DFT results

compound & system & theory & remark & result \\
\hline
parallel-stacked 4-layer MoSe$_{2}$ with an AbA BcB AbA BcB sequence & stacking listed bottom to top, anions in uppercase & HSE06 on r2SCAN+rVV10 geometries & not checked against measurements & mean on-site electrostatic potential of layer 2 with respect to that of layer 1 (layers labeled from the bottom) -37.1 mV; mean on-site electrostatic potential of layer 3 with respect to that of layer 2 (layers labeled from the bottom) 44.9 mV; mean on-site electrostatic potential of layer 4 with respect to that of layer 3 (layers labeled from the bottom) -52.8 mV \\
4-layer stack of H-MoTe2 in AbA BcB AbA BcB stacking & stacking listed bottom to top, anions in uppercase & optB86b-vdW & not checked against measurements & mean on-site electrostatic potential of layer 2 with respect to that of layer 1 (layers labeled from the bottom) -42.5 mV; mean on-site electrostatic potential of layer 3 with respect to that of layer 2 (layers labeled from the bottom) 49.7 mV; mean on-site electrostatic potential of layer 4 with respect to that of layer 3 (layers labeled from the bottom) -60.7 mV \\
5-layer stack of MoS2 in AbA BaB CbC BaB AbA stacking & stacking listed bottom to top, anions in uppercase & DFT (LDA) & not checked against measurements & mean on-site electrostatic potential of layer 2 with respect to that of layer 1 (layers labeled from the bottom) 15.4 mV; mean on-site electrostatic potential of layer 3 with respect to that of layer 2 (layers labeled from the bottom) 81.7 mV; mean on-site electrostatic potential of layer 4 with respect to that of layer 3 (layers labeled from the bottom) -81.7 mV; mean on-site electrostatic potential of layer 5 with respect to that of layer 4 (layers labeled from the bottom) -15.4 mV \\
a 5-layer stack of BN in Ab Ba Ac Ca Ac stacking & sites lettered from the bottom, anions in capitals & rev-vdW-DF2 with spin-orbit coupling & not checked against measurements & mean on-site electrostatic potential of layer 2 with respect to that of layer 1 (layers labeled from the bottom) 30.6 mV; mean on-site electrostatic potential of layer 3 with respect to that of layer 2 (layers labeled from the bottom) 137.9 mV; mean on-site electrostatic potential of layer 4 with respect to that of layer 3 (layers labeled from the bottom) 3.0 mV; mean on-site electrostatic potential of layer 5 with respect to that of layer 4 (layers labeled from the bottom) -28.4 mV \\
stack of α-In2Se3-type In2S3 (fourfold side down), α-In2Se3-type In2S3 (fourfold side up) and α-In2Se3-type In2S3 (fourfold side down) (bottom to top) in AbBcA BaCcB CaAbC stacking & stacking listed bottom to top, anions in uppercase & r2SCAN+rVV10 & not checked against measurements & mean on-site electrostatic potential of layer 2 with respect to that of layer 1 (layers labeled from the bottom) 4.5 mV; interlayer electron transfer from layer 1 up to layer 2 -0.30 ×10¹² cm⁻²; mean on-site electrostatic potential of layer 3 with respect to that of layer 2 (layers labeled from the bottom) 7.8 mV; interlayer electron transfer from layer 2 up to layer 3 -0.01 ×10¹² cm⁻² \\
5-layer stack of WSe2 in AbA BcB AbA BaB CbC stacking & stacking listed bottom to top, anions in uppercase & rev-vdW-DF2 with spin-orbit coupling & not checked against measurements & mean on-site electrostatic potential of layer 2 with respect to that of layer 1 (layers labeled from the bottom) -40.2 mV; mean on-site electrostatic potential of layer 3 with respect to that of layer 2 (layers labeled from the bottom) 49.6 mV; mean on-site electrostatic potential of layer 4 with respect to that of layer 3 (layers labeled from the bottom) 1.8 mV; mean on-site electrostatic potential of layer 5 with respect to that of layer 4 (layers labeled from the bottom) 41.7 mV \\
5-layer stack of GaSe in AbbA CaaC AbbA CaaC AbbA stacking & stacking listed bottom to top, anions in uppercase & DFT (LDA) & not checked against measurements & mean on-site electrostatic potential of layer 2 with respect to that of layer 1 (layers labeled from the bottom) 43.8 mV; mean on-site electrostatic potential of layer 3 with respect to that of layer 2 (layers labeled from the bottom) -33.1 mV; mean on-site electrostatic potential of layer 4 with respect to that of layer 3 (layers labeled from the bottom) 33.1 mV; mean on-site electrostatic potential of layer 5 with respect to that of layer 4 (layers labeled from the bottom) -43.8 mV \\
a 5-layer stack of WS2 in AbA BcB CaC BcB AbA stacking & sites lettered from the bottom, anions in capitals & DFT (LDA) & not checked against measurements & mean on-site electrostatic potential of layer 2 with respect to that of layer 1 (layers labeled from the bottom) -66.8 mV; mean on-site electrostatic potential of layer 3 with respect to that of layer 2 (layers labeled from the bottom) -77.4 mV; mean on-site electrostatic potential of layer 4 with respect to that of layer 3 (layers labeled from the bottom) 77.4 mV; mean on-site electrostatic potential of layer 5 with respect to that of layer 4 (layers labeled from the bottom) 66.8 mV \\
a stack of α-In2Se3-type Ga2Se3 (fourfold side up), α-In2Se3-type Ga2Se3 (fourfold side down) and α-In2Se3-type Ga2Se3 (fourfold side up) (bottom to top) in AcBbA BcCaB CbAaC stacking & sites lettered from the bottom, anions in capitals & HSE06 on r2SCAN+rVV10 geometries & not checked against measurements & mean on-site electrostatic potential of layer 2 with respect to that of layer 1 (layers labeled from the bottom) -6.8 mV; mean on-site electrostatic potential of layer 3 with respect to that of layer 2 (layers labeled from the bottom) 24.6 mV \\
3-layer stack of α-In2Se3 (fourfold side down) in AbBcA BcCaB CaAbC stacking & stacking listed bottom to top, anions in uppercase & rev-vdW-DF2 with spin-orbit coupling & not checked against measurements; rough, as the gap is nearly or fully closed & mean on-site electrostatic potential of layer 2 with respect to that of layer 1 (layers labeled from the bottom) -641.1 mV; mean on-site electrostatic potential of layer 3 with respect to that of layer 2 (layers labeled from the bottom) -603.7 mV \\
3-layer stack of GaS in AbbA CaaC AccA stacking & stacking listed bottom to top, anions in uppercase & HSE06 on r2SCAN+rVV10 geometries & not checked against measurements & mean on-site electrostatic potential of layer 2 with respect to that of layer 1 (layers labeled from the bottom) 14.2 mV; mean on-site electrostatic potential of layer 3 with respect to that of layer 2 (layers labeled from the bottom) -6.9 mV \\
3-layer stack of MoSi2N4 in AbBcBbA BcCaCcB CaAbAaC stacking & stacking listed bottom to top, anions in uppercase & HSE06 on r2SCAN+rVV10 geometries & not checked against measurements & mean on-site electrostatic potential of layer 2 with respect to that of layer 1 (layers labeled from the bottom) 128.5 mV; mean on-site electrostatic potential of layer 3 with respect to that of layer 2 (layers labeled from the bottom) 121.1 mV \\
4-layer stack of InSe in AbbA CaaC AbbA BccB stacking & stacking listed bottom to top, anions in uppercase & optB86b-vdW & not checked against measurements & mean on-site electrostatic potential of layer 2 with respect to that of layer 1 (layers labeled from the bottom) 30.7 mV; mean on-site electrostatic potential of layer 3 with respect to that of layer 2 (layers labeled from the bottom) -9.5 mV; mean on-site electrostatic potential of layer 4 with respect to that of layer 3 (layers labeled from the bottom) -28.4 mV \\